Computed values

r²SCAN+SOC gives Mg3Cu4Sn (I4/mmm) a volume of 15 A^3/atom. r²SCAN+D3(BJ) predicts that triclinic C<sub>6</sub>H<sub>12</sub>N<sub>2</sub>PdS<sub>4</sub> (P-1) (remark: doubtful) has a m<sub>e</sub>* of 4.72 m₀. LAK gives NaNbTe2 (sodium niobium telluride) (P-6m2) a volume of 27 A^3/atom. HSE06 gives orthorhombic WRh<sub>2</sub>MnO<sub>8</sub> (Cmmm) ((100) in-plane biaxial strain of -3.6%) a largest single-site spin moment (m<sub>max</sub>) of 2.960 μB. r²SCAN gives monoclinic TiSc<sub>2</sub>CaP<sub>4</sub> (P2/m) a heat of formation of -1.4 eV/atom. PBEsol gives monoclinic FeMn<sub>5</sub> (Cm) a B<sub>0</sub> of 315 GPa. r²SCAN predicts that SrAuGe2 (Cmcm) (+1% biaxial strain in the (001) plane) has a volume of 23 A^3/atom. PBEsol+D3(BJ) predicts that KLuO2 (P63/mmc) (at 10 GPa) has a B<sub>0</sub> of 146 GPa. HSE06 predicts that cubic ordered Sc<sub>3</sub>Mg<sub>0.5</sub>Zn<sub>0.5</sub>O (Fm-3m) ((110) in-plane biaxial strain of +0.8%) has a volume of 17 A^3/atom. LDA predicts that alpha-WCl<sub>6</sub> ([1-100]–[11-20] shear strain: +2.25%) (remark: doubtful) has a harmonic mean of the directional hole effective masses of 4.027 m₀. HSE06 predicts that tetragonal GaIn<sub>2</sub>N<sub>3</sub> (P-4m2) (remark: doubtful) has a heat of formation of -0.1 eV/atom. r²SCAN predicts that tetragonal Zn<sub>4</sub>AuBa<sub>5</sub> (P4/mmm) has a lattice parameter a of 4.032 Å, a c-axis length of 20.55 Å, a density of 5.691 g cm⁻³, a mean distance to the closest neighbouring atom of 3.499 Å, a shortest Au nearest-neighbour distance of 3.468 Å and a maximum first-shell Au–neighbour separation r<sub>max</sub> of 3.468 Å. LDA predicts that Li2CN2 (I4/mmm) (-0.5% biaxial strain in the (001) plane) has a m<sub>e</sub>* of 0.69 m₀. LDA gives monoclinic ordered CsHgBrI<sub>1.5</sub>Cl<sub>0.5</sub> (Pm) (uniaxial strain ε = +0.8% along [001]) a m<sub>e</sub>* of 0.39 m₀. MACE-MPA-0 (machine-learned potential) gives Au2GaSn2 (Cmc21) (+1.2% uniaxial strain along [010]) a strain energy per atom of 0.401 meV/atom and a uniaxial tensile stress (negative in compression) of 0.430 GPa. r²SCAN+D3(BJ) predicts that tetragonal InMg<sub>2</sub>O<sub>4</sub> (I4/mmm) has an electronic density of states near the Fermi level (within about 0.2 eV) of 0.846 states/eV per atom.